First-principles data

PET-OMAD-S (machine-learned potential) gives tetragonal In2ZnPd2 (P4/mbm) (remark: doubtful: it relaxed to a cell whose proportions differ from the given one's by over 8%) an elastic stiffness constant C11 of 111.8 GPa, an elastic stiffness constant C12 of 140.8 GPa, an elastic stiffness constant C13 of 88.92 GPa, an elastic stiffness constant C33 of 150.1 GPa and an elastic stiffness constant C44 of 45.38 GPa.

r²SCAN gives a neutral boron interstitial defect in pašavaite (Pb2Pd3Te2) (28-atom simulation cell) a displacement d_max of the most displaced host atom of 0.932 Å.

r²SCAN predicts that Ni substituting for Cu in LaScCu4 (Cmmm) (1 in 16) has a lattice constant a of 4.232 Å, a b of 7.334 Å, a c of 6.923 Å, a mean distance between the dopant and its 7 nearest neighbours of 2.627 Å and a ΔV_atom/V_atom of -0.439 %.

LDA gives Sc2IrCrO8 (Cmmm) a density of states within about 0.4 eV of the Fermi energy of 0.514 states/eV per atom, a spin polarization near EF of 18.92 % and a highest spin moment of any atom of 1.351 μ_B.

PBEsol gives vacancy-ordered double perovskite cesium hexabromostannate (1 1 1) (Fm-3m) (6.2 Å thick layer) an E_vac − E_CBM of 4.5 eV.

PET-OMat-S (machine-learned potential) predicts that a sodium substitutional on potassium in orthorhombic SnZnKCs (Amm2) (on 1 of 8 sublattice sites) has a substitution energy E_sub of 0.2 eV.

r²SCAN gives tetragonal Al3V2 (P4/m) a calculated bandgap energy of 0.0 eV.

PBEsol gives trigonal SnInPt4Ba2 (P-3m1) (remark: doubtful) a density of states within about 0.2 eV of the Fermi energy of 0.448 states/eV per atom.

LDA (VWN) gives the (110) surface of Ta2MnRu (P4/mmm) (6.5 Å film) (remark: doubtful: it includes the strain energy of another functional's geometry) a surface energy σ of 2.9 J/m^2.

PBEsol predicts that the neutral antimony self-interstitial in tetragonal ordered SrAg2Sb0.5As1.5 (P-4m2) (30-site supercell, all Δμ = 0 relative to the elemental phases) has a formation enthalpy of 1.9 eV.

LDA predicts that the (110) surface of Tl2S2Te (Cmc21) (17.8 Å film) has a VBM depth below vacuum of 4.6 eV.

TM gives Ca substituting for Mg in MgRuIrGe (F-43m) (1 in 8) a density of states within about 0.4 eV of the Fermi energy of 0.459 states/eV per atom.

PBEsol predicts that tetragonal Zn2AuPt3 (P4/mmm) has an elastic stiffness constant C33 of 229.4 GPa, an elastic stiffness constant C44 of 79.75 GPa, a VRH Poisson's ratio of 0.377, a polycrystalline P-wave velocity of 4.066 km/s, a S-wave velocity of the polycrystalline material of 1.809 km/s and a Debye temperature ΘD from the average sound velocity of 248.5 K.

HSEsol predicts that a (10-10)-oriented film of Ga3RhY2 (with a thickness of about 14 Å, orientation given in the ordered crystal's own axes) has a calculated bandgap energy of 0.0 eV.

HSE06+D3 predicts that a freestanding sheet of rhombohedral Li2SeI6 (R-3) (2L) has an E_vac − E_CBM of 4.4 eV.

LDA predicts that Ti6C2N (P42/mnm) has a density of states within about 0.4 eV of the Fermi energy of 0.631 states/eV per atom.

PBEsol predicts that Pt substituting for Ni (5-fold site) in ScNi2Ge3 (Fmmm) (1 in 8) (remark: doubtful: it relaxed to a cell whose proportions differ from the given one's by over 8%) has a density of states within about 0.4 eV of the Fermi energy of 0.514 states/eV per atom.

HSE06 gives an indium substitutional on tin in orthorhombic SnAu2BaS4 (C2221) (on 1 of 4 sublattice sites) (remark: doubtful: it includes the strain energy of another functional's geometry) a substitution energy E_sub of 0.6 eV.

LDA predicts that cubic Laves phase Co2Ti has a density of states within about 0.4 eV of the Fermi energy of 1.407 states/eV per atom.

HSE06 gives a magnesium substitutional on zirconium (7-fold site) in tetragonal Zr5Te4 (I4/m) (on 1 of 15 sublattice sites) a density of states within about 0.4 eV of the Fermi energy of 0.509 states/eV per atom.

r²SCAN predicts that Hf5Si3 (P-31m) has a density of states within about 0.4 eV of the Fermi energy of 0.445 states/eV per atom.

TM gives a copper substitutional on zinc (site 2 of 2) in monoclinic Zn2HgTe3 (Cc) (on 1 of 12 sublattice sites) (remark: doubtful: it includes the strain energy of another functional's geometry) a substitution energy E_sub of 1.1 eV.

HISS gives a fluorine substitutional on nitrogen in rock-salt manganese mononitride (Fm-3m) (on 1 of 16 sublattice sites) (remark: not the ground state) a density of states within about 0.4 eV of the Fermi energy of 0.157 states/eV per atom, a spin polarization near EF of 99.87 %, a total magnetic moment per cell of 66 μ_B and a highest spin moment of any atom of 4.232 μ_B.

MACE-MPA-0 (machine-learned potential) gives the (101) surface of SrNi2Si2 (I4/mmm) (11.2 Å film) a surface energy σ of 1.1 J/m^2.

r²SCAN gives neutral scandium on the aluminum site in tetragonal Al2RuSc3 (P4/mmm) (24-site supercell, all Δμ = 0 relative to the elemental phases) a formation enthalpy of 1.6 eV.

HSE06 predicts that a neutral hydrogen interstitial defect in tetragonal Sn9Y2Mg (P4/mmm) (24-atom simulation cell) has a density of states within about 0.4 eV of the Fermi energy of 0.411 states/eV per atom.

HSEsol gives K2Na2Ag2SbBi (Pm) a calculated bandgap energy of 1.3 eV.

r²SCAN predicts that Bi substituting for Hg in HgZnSe2 (I-42d) (1 in 10) has a calculated largest gap near EF of 0.748 eV and a calculated E_LUMO − E_HOMO of 0.000 eV.

r²SCAN gives Zn6SSe5 (Pmm2) a lattice constant a of 3.973 Å, a b of 11.93 Å and a c of 5.614 Å.

r²SCAN gives a niobium substitutional on platinum (site 1 of 2) in trigonal Pt3VS8 (P-3m1) (on 1 of 9 sublattice sites) a density of states within about 0.4 eV of the Fermi energy of 0.327 states/eV per atom and a highest spin moment of any atom of 1.336 μ_B.

SevenNet-l3i5 (machine-learned potential) predicts that a neutral scandium vacancy defect (site 2 of 2) in tetragonal Sc3Ba4O10 (I4/mmm) (34-site supercell, all Δμ = 0 relative to the elemental phases) has a formation enthalpy of 13.2 eV.

r2SCAN+rVV10 predicts that full-Heusler SnNi2Hf (1 1 0) (Fm-3m) (11.0 Å thick layer) has a surface energy σ of 1.9 J/m^2.